With PBEsol at r2SCAN's lattice, we obtain for C on O's site next to Zr on Al's site in alpha-Al2O3 (R-3c) (charge +1, C1 symmetry) a bond length C-O (at the defect, 80-site cell, one k-point) of 1.641 Å.